1. half-Heusler HfRhSb(331) (F-43m): r2SCAN (remark: may be polar) E_surf 1.9 J/m2
2. NaSr6O6F (R-3), (3-2-12) surface: PBEsol E_surf 0.5 J/m2
3. Ni13Pt11(10-12) (P-3m1): r2SCAN E_surf 1.9 J/m2
4. SmCuPb(0001) (P63mc): r2SCAN E_surf 1.3 J/m2